Simulation summary

niobium disilicide (space group #180), nickel-on-silicon substitution, Δμ$_{i}$ ≤ 0 and vacancy E$_{f}$ ≥ 0 as the only bounds on the rich limits, no limits from other compounds by RPBE on r2SCAN geometries (remark: not checked against measurements) → solution energy (Nb-rich, Ni from bulk Ni) 0.04 eV, solution energy (Si-rich, Ni from bulk Ni) 0.83 eV
tantalum hemicarbide (space group #164), lanthanum-on-tantalum substitution by optB86b-vdW on r2SCAN geometries (remark: not checked against measurements) → solution energy (against bulk La and bulk Ta) 4.38 eV
NbB2 (space group P6/mmm), interstitial Pd by RPBE on r2SCAN geometries (remark: not checked against measurements; it pushes an atom of B off its site) → solution energy (against bulk Pd) 6.67 eV
niobium carbide (space group #225), iridium interstitial by optB86b-vdW on r2SCAN geometries (remark: not checked against measurements; it pushes an atom of C off its site) → solution energy (against bulk Ir) 7.87 eV
added Nb atom in a-SiCN:H (H content 39 at.%), total charge +3, E$_{F}$ halfway between the band edges, sample mean over cells with the metal at each cell's lowest-energy site by r²SCAN (remark: not checked against measurements; the glass is a bond-switching model; the glass settled further in some cells) → solution energy (against bulk Nb) 6.62 eV, solution energy (against a free Nb atom) 0.20 eV
zirconium nitride (space group #225), chromium-on-zirconium substitution by r²SCAN (remark: not checked against measurements) → solution energy (against bulk Cr and bulk Zr) 3.00 eV
single Ge interstitial in amorphous SiO$_{2}$ containing one OH group for every six Si atoms, total charge +1, E$_{F}$ halfway between the band edges, sample mean over cells with the metal at each cell's lowest-energy site by HSE06 on r2SCAN geometries (remark: not checked against measurements; the glass is a bond-switching model) → solution energy (against a free Ge atom) -1.44 eV
niobium nitride (space group #187), silver interstitial by r²SCAN (remark: not checked against measurements; a lower, disordered structure isn't counted) → solution energy (against bulk Ag) 13.53 eV
added K atom in a-W$_{50}$Si$_{20}$N$_{30}$, inserted into the largest voids, then relaxed, average over sites by r²SCAN (remark: not checked against measurements; a learned potential made the glass) → solution energy (against bulk K) 2.84 eV
rhodium aluminide (space group #221), gallium-on-rhodium substitution by optB86b-vdW on r2SCAN geometries (remark: not checked against measurements) → solution energy (against bulk Ga and bulk Rh) 3.18 eV
tungsten carbide (space group #187), palladium-on-tungsten substitution by r²SCAN (remark: not checked against measurements) → solution energy (against bulk Pd and bulk W) 3.73 eV
added Ti atom in a-SiCN:H (H content 21 at.%), total charge +3, E$_{F}$ halfway between the band edges, sample mean over cells with the metal at each cell's lowest-energy site by r2SCAN+rVV10 on r2SCAN geometries (remark: not checked against measurements; the glass is a bond-switching model; the guest binds to a flaw of the glass in some cells; the glass settled further in some cells) → solution energy (against bulk Ti) 1.33 eV, solution energy (against a free Ti atom) -3.54 eV
tantalum nitride (space group #189), iron-on-nitrogen substitution by RPBE on r2SCAN geometries (remark: not checked against measurements; may not be converged with the cell's size) → solution energy (against bulk Fe and N2) 5.68 eV
added Ni atom in a-Al$_{3}$O$_{3}$N, charge state q = 0, lowest-energy site per supercell, averaged over supercells by HSE06 on r2SCAN geometries (remark: not checked against measurements; a learned potential made the glass) → solution energy (against a free Ni atom) -1.60 eV
hafnium diboride (space group #191), silver-on-hafnium substitution by PBEsol on r2SCAN geometries (remark: not checked against measurements; may not be converged with the cell's size) → solution energy (against bulk Ag and bulk Hf) 6.02 eV
WN (space group Pm-3m), O trapped at a vacancy of W, O next to 3 W, host N displaced off the lattice sites, including the vacancy's formation, O taken from O2 gas, removed W referred to the pure element by r2SCAN+rVV10 on rescaled r2SCAN geometries (remark: not checked against measurements) → solution energy (without zero-point energy) -0.37 eV, solution energy (with zero-point energy from r2SCAN) -0.33 eV